DFT results

Formula & Symmetry & Functional & Result \\
\hline
Na7Cd2 & P-3m1 & r2SCAN+rVV10 & density 2.41 g/cm^3; signed distance to the hull of all other phases (positive above) 40 meV atom⁻¹; cohesion energy 1.18 eV atom⁻¹; total density of states (TDOS) at E$_F$ 0.45 per eV per atom \\
K$_4$TeO$_5$ & #79 & DFT-r2SCAN & density 3.38 g/cm^3; signed distance to the hull of all other phases (positive above) -60 meV atom⁻¹; cohesion energy 3.59 eV atom⁻¹ \\
GdCu2 & Imma & DFT-r2SCAN & density 8.77 g/cm^3; signed distance to the hull of all other phases (positive above) -15 meV atom⁻¹; cohesion energy 4.14 eV atom⁻¹; total density of states (TDOS) at E$_F$ 0.54 per eV per atom \\
Er3RhZn2 & P-3m1 & DFT-r2SCAN & density 9.89 g/cm^3; signed distance to the hull of all other phases (positive above) 6 meV atom⁻¹; total density of states (TDOS) at E$_F$ 0.50 per eV per atom \\